DFT results

Crystal & Space group & Case & Theory & Remark & Result \\
\hline
F-43m GaSb containing 5.5×10²⁰ cm⁻³ of Zn_Ga defects (3.12% of Ga sites) & - & periodically repeated neutral impurities, r2SCAN+rVV10 lattice of the pure host & r²SCAN & - & average linear lattice strain if the cell were allowed to relax -0.062 %; solute lattice expansion coefficient (linear strain per solute number density) -1.12 Å3 \\
gallium antimonide (GaSb) & F-43m, cubic & interstitial hydrogen at the 30° Shockley partial with an antimony core, Burgers vector 1/6⟨112⟩, line along ⟨110⟩, glide plane (111), core structure: glide set, with its core atoms paired along the line, one defect per 17.3 Å of line & r²SCAN & - & d_NN(H) at the dislocation core, q = -1 1.74 Å; Loewdin partial charge of the hydrogen atom at the dislocation core, for overall defect charge -1 -0.10 e; lowest-energy site to core center distance (q = -1) 1.2 Å; excess Voronoi volume of its most stable site in the clean dislocation core, for charge state -1 5.7 % \\
interfacial Mg in the Ir(111)/bcc-Ta(110) coincidence-lattice supercell & - & A = 0.77 nm² per solute, coincidence lattice of 6:5 surface meshes, azimuthal rotation 19.5°, Ta strained by 0.8% and -1.3% & RPBE & not checked against measurements; an idealized interface, with no sites tried inside the Ta & minimum segregation energy over all sites, relative to a substitutional site in bulk Ir (negative if bound) -0.12 eV \\
bare Rh(111) & - & ordered monolayer of the phosphonic acid C11H25O3P (R-PO(OH)2 → RPO3H* + ½ H2, R = undecyl), 3.22 molecules per nm², 1 per cell & optB88-vdW on rev-vdW-DF2 geometries & this kind of calculation missed its lab check; such changes were mostly too negative; noisy by about 0.05 eV & ΔWF upon coating -1.28 eV \\
AlAu & P2₁/m, monoclinic & Cl interstitial (Clᵢ), β = 92° cell, defect forces one Au out of its lattice position & LAK + defect scattering theory & not checked against measurements; less reliable, as a host atom has left its site; may depend on the cell's size & direction-averaged residual resistivity per atomic percent in the dilute limit 30.3 μΩ cm per at.% \\
the reaction Ni(CH2CHCH2)(Cp)* → Ni(CH2CHCH2)* + (Cp)* on Ni/Si-terminated NiSi(111) precovered with 2.6 H per nm² & - & 1.16 nm² cell & rev-vdW-DF2 & the barrier may be too high, as the path starts above the reactants' lowest state; the layer rearranges into a higher form than its reference, and a lower one may exist; DFT didn't follow the whole path & Ni-C bond length in the transition state (breaking bond) 2.12 Å; ν_imag of the transition state (magnitude, slab frozen) 94 cm^-1; q_Bader(ads) at the TS -0.66 e; ZPE difference between transition state and initial state -0.04 eV \\
bilayer of GaSe-type Ga2SSe (Se-Ga-Ga-S from the bottom) on PtSe2 in AbC BaaB stacking & - & stacking listed bottom to top, anions in uppercase, layers strained to a common in-plane lattice constant & rev-vdW-DF2 with spin-orbit coupling & not checked against measurements & E_VBM relative to the top-surface vacuum level, at k = Γ + 0.24(K − Γ) -5.692 eV; layer-projected weight of the valence band maximum (VBM) on layer 1 from the bottom 69 %; layer-projected weight of the valence band maximum (VBM) on layer 2 from the bottom 31 %; conduction band edge at a fraction 0.72 of the path from Γ to K with respect to the vacuum level above the slab -4.643 eV; fraction of the CBM state localized on layer 1 from the bottom 98 %; fraction of the CBM state localized on layer 2 from the bottom 2 % \\
monoclinic zirconia & P2₁/c, monoclinic & Ir on the Zr site (Ir_Zr), total magnetization (μB): 4 for q = +3, 3 for q = +2 & DD-r2SCAN & the spin is unsure; from an extrapolated curve; such values missed their lab check & reorganization energy in charge state +3, from the optimized geometry of charge state +2 1.14 eV; Huang–Rhys factor in charge state +3, starting from the geometry of charge state +2 29 \\
H-saturated Ge(100)-2×1 (two H per dimer, one on each Ge) & - & gain peak (mostly the C-H stretch of CH2 bonded to C and N; the higher in wavenumber of 2 such) in the infrared difference spectrum (after less before, reacting groups only, field normal to the surface, 20 cm-1 line width) of the step Ge-H* + Hf(NEtMe)4 → Ge-NEtMe* + HfH(NEtMe)3, slab model with a cell area of 1.3 nm² & r2SCAN+rVV10 & the product may have lower forms & harmonic frequency 2992 cm^-1 \\
amorphous HfO₂ surface with F at an areal density of 6.7 atoms/nm² & - & surface Hf atom (bonded to 3 O and 3 F, and to N of the adsorbate; 2.7 Å below the adsorbate-free surface's top heavy atom) beside intact adsorbed HNMe2, adsorbed at a surface density of 0.84 × 10¹⁴ per cm² & r2SCAN ΔSCF on r2SCAN+rVV10 geometries & its lab check passed, but had no case like this; one small patch, and a learned potential made the glass; the surface is metastable, as it has a lower form; a bond of the surface opens; less sure for a transition metal in a compound & ΔBE(Hf 4f7/2) vs. the substrate peak 0.56 eV; Hf 4f7/2 initial-state shift vs. the substrate line 0.41 eV; final-state contribution to the Hf 4f7/2 core-level shift relative to the substrate peak 0.15 eV \\
amorphous SiO₂ slab bearing 4.1 OH per square nanometer of surface & - & band of the rock of CH3 bonded to C (mixed with the rock of CH2 bonded to C and O; the 3rd highest in wavenumber of 3 such; one mode per cell) at the reacting site after the step O-H* + SiMe3(OEt) → O-SiMe2(OEt)* + CH4, slab model with a cell area of 1.5 nm² & r2SCAN+rVV10 & one small patch, and a learned potential made the glass; the product may have lower forms & contrib. of named motion to band 41 % \\
amorphous Si₃N₄ with 4.3 × 10¹⁴ F/cm² and 4.3 × 10¹⁴ NH/cm² & - & etch step (*N)2(*NH)SiF + HF(g) → (*N)2SiF2···*NH2 (HF adding across the Si-N back bond (to *NH)), initial d(Si–F) = 1.59 Å and d(Si–N) = 1.69, 1.80, 1.84 Å at the reacting Si, cell area 1.16 nm² & r2SCAN+rVV10 & not checked against measurements; its edge-sharing tetrahedra may be unusually reactive; one patch of a glass that a learned potential made; one site of one small amorphous model; other bonds change too; the surface is metastable, as it has a lower form & ΔE (separated reactants → product) -2.92 eV \\
Ir(EtCp)(cod) adsorbed on Ir(100) & - & cod: 1,5-cyclooctadiene & optB88-vdW//rev-vdW-DF2 & the same calculation in rev-vdW-DF2 missed its lab check on binding energies & harmonic ΔG_ads at 200 °C, 10 Pa -0.45 eV; harmonic ΔG_ads at 300 °C, 10 Pa -0.15 eV; harmonic ΔG_ads at 400 °C, 10 Pa 0.13 eV \\
hexagonal gallium nitride & - & Li-Ge pair (Li_Ga–Ge_Ga), total magnetization (μB): 2 for q = +1, 1 for q = 0 & HISS & such values missed their lab check & free-to-bound emission linewidth at 0 K (electron capture in charge state +1) 0.49 eV \\
zinc-blende GaAs & F-43m & Be on Ga's site next to Sn on Ga's site, charge 0, atom: Sn with 4 As at 2.60 to 2.61 Å, part of the defect & r2SCAN ΔSCF & such values missed their lab check, which had only other elements; one k-point can split like atoms by about 0.3 eV & Sn 3d binding energy minus that of tin substituting for gallium in charge state +1 -0.27 eV; initial-state term of ΔE_B(Sn 3d) (reference: Sn on the Ga site, defect charge +1) -0.27 eV; core-hole screening contribution to the Sn 3d binding-energy shift with respect to substitutional Sn_Ga with charge +1 0.00 eV \\
Si(111), with one F on each top Si atom, after adsorbing 10.4 F per nm² & - & 1.15 nm² cell & RPBE//r2SCAN+rVV10 & a rebuilt layer, which a real surface needn't reach; r2SCAN+rVV10 missed its lab check on level shifts & shift of the vacuum level from the unmodified surface, relative to the potential deep in the slab -0.32 eV \\
BP (F-43m) with S on 3.12% of the P sites (1.3×10²¹ cm⁻³) & - & periodic array of neutral dopants, at the undoped r2SCAN lattice, no spin-orbit coupling & LAK on r2SCAN geometries & not checked against measurements & Fermi-surface band velocity as a fraction of the undoped band's, corrected for folding by the dopant superlattice 0.95; Fermi-surface spectral weight of the unfolded band 89 %; S contribution to the band at the Fermi level 5.7 %; pre-doping band weight on the replaced atom at E_F 2.0 % \\
single Si atom on free-standing h-BN (monolayer), four-atom vacancy of one N and its three neighbours, 6 rim–H terminations & - & - & r2SCAN+rVV10 & the atom probably desorbs more easily than it passes; assumes that the spin changes freely & ZPVE correction to the penetration barrier from the adsorption site 0.01 eV \\
c-indium oxide & - & Y on the In site (Y_In), In site with C2 symmetry, charge state +2 & HSE06 (partly with r2SCAN force constants) + T-matrix & not checked against measurements; the defect's scattering is probably a little low; a charged defect's resonance can depend on the cell's size & ν_res, lowest resonant scattering frequency of phonons, sharp or broad, from phase shifts 4.6 THz \\
bare Si0.5Ge0.5(100), with buckled dimers (p(2×2)) & - & Cl atom (in BCl2; bonded to B; one of 2 alike) of reacted BCl3 (split into BCl2 (on Ge) and Cl (on Si)), coverage 0.82 per nm² & PBEsol ΔSCF on r2SCAN+rVV10 geometries & its lab check passed, but had no case like this; one random arrangement of the alloy; other products may be lower & BE(Cl 2p3/2) relative to E_vac of the surface prior to adsorption (single-line experimental calibration) 204.91 eV \\
elementary step Al(CH₃CH(CH₂)CH₃)3Br(ads) → Al(CH₃CH(CH₂)CH₃)3(ads) + Br(ads) on ZrAl₃(110) (D0₂₃ structure, Al termination) & - & - & r2SCAN+rVV10//rev-vdW-DF2 & the same calculation in rev-vdW-DF2 missed its lab check; no saddle was found on the path; a reactant or product has no intact minimum & energy barrier of the proposed pathway from the adsorbed reactant 0.27 eV \\
In-Ga-O in the amorphous phase (In:Ga at. ratio 1:1) & - & Ga atom (bonded to 4 O; 3.93 Å from the defect) at an O vacancy holding two H (charge 0; as two H on metals; the missing O was bonded to 2 In and 2 Ga; nearest metals Ga at 2.2 Å, Ga at 2.2 Å, In at 2.3 Å, In at 2.8 Å and In at 3.4 Å) & r²SCAN & such values missed their lab check; a learned potential made the glass & ⁷¹Ga NMR quadrupolar coupling parameter C_Q 10.0 MHz; EFG asymmetry parameter η 0.28 \\
six-coordinated surface site of ScF₃(100) & - & reaction Sc(CO)2* + 3 F* → Sc vacancy + ScF3(CO)2(g) at a top Sc atom (originally bonded to 6 F), in-plane supercell area: 1.62 nm2 & HSE06-D3(BJ)//r2SCAN+rVV10 & not checked against measurements; a state may be metastable; includes a rearrangement of the surface; the vacancy's form may be peculiar to r2SCAN+rVV10 & energy to desorb the etch product 3.54 eV \\
a 6-atom W cluster on bare rutile TiO2(110) & - & lowest form found, unreacted with the surface & r2SCAN+rVV10 & this method missed its lab check; rests on an intact structure that is metastable against reacting with the surface; depends on the slab's thickness & E_b = [n E_adatom/slab − E_cluster/slab − (n − 1) E_slab]/n 1.96 eV; E_frag (4 + 2 atoms, fragments adsorbed) 3.62 eV; E_frag (3 + 3 atoms, fragments adsorbed) 4.79 eV \\
reaction Ta((CH3)3CN)(HN(CH3)2)(NH2)* → Ta((CH3)3CN)(NH2)* + HN(CH3)2* on N-terminated ε-TaN(10-11) & - & - & r2SCAN+rVV10//rev-vdW-DF2 & this method puts whole depositions too far uphill & Δ_rE for separately adsorbed species -0.43 eV \\
4H-silicon carbide & P6₃mc, hexagonal & O-Si pair (Oᵢ–Si_C), at a hexagonal (h) C lattice site, total spin moment 0 μB in the +2 charge state and 1 μB in the +1 charge state, a metastable rather than ground state in the +1 charge state & r²SCAN & one charge is never the lowest (negative U); this method missed its lab check & double donor level (+/2+) above E_v 1.23 eV; double donor level (+/2+) below E_c 1.37 eV \\
zinc-blende cadmium telluride & - & vacancy-Na pair (V_Te–Na_Cd), charge +1, atom: Te with 3 Cd at 2.79 to 2.81 Å and 1 Na at 2.95 Å, 3.0 Å from the defect & HSE06 ΔSCF on r2SCAN geometries & such values missed their lab check, which had only other elements & binding-energy shift of the Te 3d photoemission peak from its position in the defect-free material -0.14 eV \\
aqueous cleavage of the Hf-O bond of Hf(OH)3-OAl(OH)2(H2O) (a cluster model of doped or mixed HfO2) by water & - & hydrolysis in pure H₂O, 3 explicit waters in addition to the reactants & LC-ωPBE-D3(BJ)/SMD//B3LYP-D4 & this method missed its lab check; includes the metal's uptake of water; the metal may hold too few waters; forms with a further bridge, which can be much lower, were left out & Gibbs energy of activation Δ‡G from separated reactants (hafnium–oxygen bond cleavage, T = 25 °C) -21.5 kJ/mol \\
germanium telluride (GeTe) & R3m, rhombohedral & polar rhombohedral phase, uniaxial tensile stress along [10-11], lateral stresses relaxed & r²SCAN & - & E_strain at tensile strain ε = 1% 0.3 meV atom⁻¹; E_strain at tensile strain ε = 2.5% 1.5 meV atom⁻¹; E_strain at tensile strain ε = 5% 5.2 meV atom⁻¹; E_strain at tensile strain ε = 7.5% 10.3 meV atom⁻¹; E_strain at tensile strain ε = 10% 16.3 meV atom⁻¹; E_strain at tensile strain ε = 12.5% 22.9 meV atom⁻¹ \\
Ti-doped polar orthorhombic Hf₀.₇₅Zr₀.₂₅O₂ (Pca2₁) with Ti on 6.25% of cation sites & - & zero pressure, one Hf₂₃Zr₇Ti₂O₆₄ SQS & r2SCAN+rVV10 & - & effective coordination number of oxygen 3.4; average bond length of O 2.123 Å \\
adsorbate-free W (110) facet & - & O atom (bonded to C, and to W of the surface) of intact adsorbed RuCpEt(CO)2, adsorbed at a surface density of 0.88 × 10¹⁴ per cm² & r2SCAN ΔSCF on r2SCAN+rVV10 geometries & not checked against measurements & core-level O 1s binding-energy shift (relative to O bonded to C in gaseous RuCpEt(CO)2, after adding the adsorbate-free surface's work function) -2.99 eV; initial-state part of the O 1s shift (relative to O bonded to C in gaseous RuCpEt(CO)2, after adding the adsorbate-free surface's work function) 0.00 eV; final-state (screening) part of the O 1s shift (relative to O bonded to C in gaseous RuCpEt(CO)2, after adding the adsorbate-free surface's work function) -2.99 eV \\
wurtzite aluminum nitride & - & Si-C pair (Si_Al–C_N), charge +1, spin 1/2, about Cs symmetry, nucleus: Al with 4 N at 1.88 to 1.93 Å, 4.81 Å from the atom with the most spin & PBEsol on HSE06 geometries & - & ²⁷Al nuclear quadrupole coupling constant (NQCC) 4.36 MHz; net unpaired spin inside the atomic Voronoi polyhedron 0.007 electrons \\